With HSE06@PBE, we obtain for the point defect As_S (site 4 of 4) in orthorhombic SrB₄S₇ (space group Pmn2₁, no. 31) (doped with 3.57% arsenic) a calculated highest occupied to lowest unoccupied eigenvalue gap of 1.470 eV, a total magnetization of the cell of 1 μ_B and a maximum local spin moment of 0.282 μ_B. With DFT-PBEsol, we obtain for the neutral point defect v_Ni in cubic NiTe₂ (space group Pa3̄, no. 205) (24-atom host supercell) a calculated highest occupied to lowest unoccupied eigenvalue gap of 0.000 eV. Calculations on the point defect As_Se in monoclinic SiSe₂ (space group C2/c, no. 15) (1/24 substitution) with HSE06@PBE yield a calculated highest occupied to lowest unoccupied eigenvalue gap of 1.227 eV, a total magnetization of the cell of 1 μ_B and a maximum local spin moment of 0.265 μ_B. Calculations on the point defect P_Te (next to 1 Li, 2 Sc and 1 Te) in monoclinic LiScTe₄ (space group P2₁/c, no. 14) (1/16 substitution) with DFT-PBEsol yield a calculated highest occupied to lowest unoccupied eigenvalue gap of 0.000 eV. With DFT-r2SCAN, we obtain for the neutral point defect P_As (site 3 of 5) in monoclinic Ga₇PAs₅Sb (space group Cm, no. 8) (42-atom host supercell) a calculated highest occupied to lowest unoccupied eigenvalue gap of 0.072 eV. With PBE+D3(BJ), we obtain for the point defect Al_Sn in 2H-SnS₂ (-2.4% equibiaxial strain parallel to (0001), Al doping level 11.1%) a calculated highest occupied to lowest unoccupied eigenvalue gap of 0.000 eV. Calculations on rhombohedral BiSbSeTe₂ (space group R3m, no. 160) with DFT (LDA) yield a calculated highest occupied to lowest unoccupied eigenvalue gap of 0.161 eV. With DFT-r2SCAN, we obtain for the point defect Zr_Ta in rhombohedral Ta₂NbN₃ (space group R32, no. 155) (1/8 substitution) a calculated highest occupied to lowest unoccupied eigenvalue gap of 0.000 eV.